According to r²SCAN, near-interface V_Si in a SiO2/Si0.75Ge0.25(110) stack (Si0.75Ge0.25 strained to Si) (0.8 Å into Si0.75Ge0.25 from interface no. 1, site having 1 O and 3 Si atoms as bonding partners) (remark: one site in one model; one charge is only metastable; includes a wider rearrangement of the stack; the same calculation in HSE06 missed its lab check) has a (-1/-2) charge transition level above the VBM of Si0.75Ge0.25 of 0.90 eV.

According to r²SCAN, a Si vacancy with added 2 H near the interface of pseudomorphic Si0.75Ge0.25 on Si(001) (at a depth of 3.4 Å in the Si0.75Ge0.25 from interface 1) (remark: one site in one model; the same calculation in HSE06 missed its lab check) has a (0/-1) charge transition level above the VBM of Si0.75Ge0.25 of 0.48 eV.

At the HSE level, an O vacancy with added S near the interface of HfO2/SiO2 on Si0.75Ge0.25(001) strained to Si (0.1 Å deep in amorphous SiO2, taking interface 1, its contact with the top (001) face of Si0.75Ge0.25, as the origin) (remark: one site in one model; one charge is only metastable; the defect moves or rebonds away from this site; includes a wider rearrangement of the stack; this method missed its lab check) shows a (+2/+1) charge transition level above the VBM of Si0.75Ge0.25 of -0.08 eV, a (+2/0) charge transition level above the VBM of Si0.75Ge0.25 of -1.65 eV and a (+1/0) charge transition level above the VBM of Si0.75Ge0.25 of -3.22 eV.